AgAlSiTe3Se in P1; HSE06; ΔHf: -0.40 eV per atom
Ir2CoPt in R3m; HISS; electronic density of states near the Fermi level (within about 0.2 eV): 0.366 states/eV per atom; spin polarization near the Fermi level: -1.60 %; maximum atom-resolved spin moment: 2.332 μB
ordered Mg0.75Cd0.25Te in Pm-3m; r2SCAN; 589 nm reflectivity: 29.99 %; 589 nm refractive index: 3.409; imaginary refractive index (589 nm): 0.195; 193 nm refractive index: 1.579; imaginary refractive index (193 nm): 2.591
Sc4RhAu2Ag in R-3m, (11-20) surface, 7.1 Å film; r2SCAN; mean nearest-neighbour distance: 2.745 angstrom; film thickness measured between the outermost atomic centers: 4.861 angstrom; shortest interatomic distance: 2.626 angstrom
W3Mo2S5Se5 in Cm, neutral S-on-Se antisite (site 2 of 5), 30-atom cell, from the pure elements; rev-vdW-DF2; E_f: -0.64 eV
UIr2Si2 (uranium iridium silicide) in P4/nmm, (100) facet, 4.1 Å film; rVV10 (remark: not the ground state); net magnetization: 0.39 μ_B/atom
K2GeCl6 in I4/m, neutral K vacancy, 36-atom cell, from the pure elements; r2SCAN; E_f: 5.74 eV
NbCrB8 (niobium chromium boride) in C2/m; AM05; cell volume per atom: 8.1 A^3/atom
La2Au4GaGe3 in P-4m2, Si substituting for Ga, 1 in 4; r2SCAN; electronic density of states near the Fermi level (within about 0.4 eV): 0.349 states/eV per atom
W-Pt-Pd compound W2PtPd3 in Pmm2, (110) facet, 9.0 Å film; r2SCAN; electronic density of states near the Fermi level (within about 0.2 eV): 0.551 states/eV per atom
Ca2CoNiO2 (calcium cobalt nickel oxide) in I-42m; PBEsol; net magnetization: 0.17 μ_B/atom
Sc2IrPt in P4/mmm; PBEsol; lowest q = 0 optical phonon frequency ν_opt (minus sign if imaginary): 84.59 cm^-1
Ir2InO6 (iridium indium oxide) in P-31m, neutral O vacancy defect (v_O), 27-atom cell; r2SCAN; mean outward NN displacement Δr around the defect: -0.358 angstrom; maximum displacement of a host atom from its unrelaxed position: 0.786 angstrom
Cu2PdSiTe4 in I-42m; HSE06; electronic density of states near the Fermi level (within about 0.4 eV): 0.409 states/eV per atom
Au-Sn-Bi compound Au4Sn2Bi3 in C2/m, (110) facet, 7.9 Å film; MS-B86bl; calculated electronic band gap: 0.00 eV
Cu5P2 (copper phosphide) in Ibam, (110) facet, 10.2 Å film; r2SCAN; mean nearest-neighbour distance: 2.356 angstrom; film thickness measured between the outermost atomic centers: 9.020 angstrom; shortest interatomic distance: 2.297 angstrom
Y2NiAs2 (yttrium nickel arsenide) in P63/mmc, (11-20) facet, 4.0 Å film; r2SCAN; mean nearest-neighbour distance: 2.573 angstrom; film thickness measured between the outermost atomic centers: 2.345 angstrom; shortest interatomic distance: 2.387 angstrom
Ru8Si in C2/m; GFN1-xTB (tight binding); cell volume per atom: 14.2 A^3/atom
Sc3Cu4Ge4 (scandium copper germanide) in Immm, Li at the Cu position (Li_Cu), 12.5% Li; r2SCAN+SOC; electronic density of states near the Fermi level (within about 0.4 eV): 0.238 states/eV per atom
HfIr3Ge4 (hafnium iridium germanide) in Pm; r2SCAN; cell volume per atom: 16.6 A^3/atom
Nb4Cr4CN3 in Amm2; HSE06; electronic density of states near the Fermi level (within about 0.4 eV): 0.282 states/eV per atom
CaRhGeSi2 in I4mm, neutral Ca vacancy defect (v_Ca), 25-atom cell, from the pure elements; PBEsol; E_f: 3.52 eV
Ba-Ag compound Ba3Ag8 in Immm, Pd at the Ag position (Pd_Ag) (site 3 of 4), 12.5% Pd; r2SCAN+SOC; electronic density of states near the Fermi level (within about 0.4 eV): 0.354 states/eV per atom
tetragonal yttrium lithium fluoride, (001) facet, 10.7 Å film; r2SCAN+SOC; surface energy γ: 0.83 J/m²